Calculated properties

[r2SCAN+rVV10//rev-vdW-DF2] H–I bond scission in adsorbed HI to give adatoms on oxygen-precovered Mo(110) (10.7 O atoms/nm²), 1.12 nm² cell (remark: the same calculation in rev-vdW-DF2 missed its lab check on clean surfaces' barriers; the layer has a lower arrangement that the search missed; the saddle is mainly another motion than the bond's breaking): reaction barrier measured from the adsorbed reactant = 0.29 eV
[RPBE//rev-vdW-DF2] the reaction Cu(hfac)2* → Cu(hfac)* + hfac* on Al-terminated θ-CuAl2(001) precovered with 2.7 CH3 per nm², 1.83 nm² cell, hfac: hexafluoroacetylacetonate (remark: the surface itself rearranges; it may split as it lands; the saddle has no imaginary mode on a rigid slab): reaction barrier measured from the adsorbed reactant = 0.12 eV
[r2SCAN+rVV10//rev-vdW-DF2] reaction dmap* → CH3N(CH3)CHCH(CH3)O* + H* on Si-terminated NiSi2(111), dmap: 1-dimethylamino-2-propoxide (remark: the same calculation in rev-vdW-DF2 missed its lab check; the barrier may be too low, as DFT didn't follow the whole path): reaction barrier measured from the adsorbed reactant = 1.50 eV
[RPBE//rev-vdW-DF2] the reaction (Cp)* → CHCHCHCHCH* on Si-terminated C49-TiSi2(021) (axes a < c < b): reaction barrier measured from the adsorbed reactant = 1.16 eV
[r2SCAN+rVV10//rev-vdW-DF2] conversion of adsorbed Ti(NH₃)Cl₄ to adsorbed Ti(HCl)(NH₂)Cl₃ on the N/Ti-terminated TiN(100) surface (remark: the same calculation in rev-vdW-DF2 missed its lab check): reaction barrier measured from the adsorbed reactant = 1.57 eV
[optB88-vdW//rev-vdW-DF2] the reaction Co(CH3NC(CH3)NCH2)* → Co* + CH3NC(CH3)NCH2* on Al/Co-terminated CoAl(110) (remark: the same calculation in rev-vdW-DF2 missed its lab check; the program warned about an electronic state): reaction barrier measured from the adsorbed reactant = 0.62 eV
[RPBE//rev-vdW-DF2] bond scission of adsorbed SiF₃ that gives SiF₂* and F* on iridium (211): reaction barrier measured from the adsorbed reactant = 1.26 eV
[rev-vdW-DF2] loss of one H atom from adsorbed TaH₃ to the surface, forming TaH₂* and H*, on Si-terminated TaSi₂(10-12) (remark: this method missed its lab check; the surface itself rearranges): reaction barrier measured from the adsorbed reactant = 0.39 eV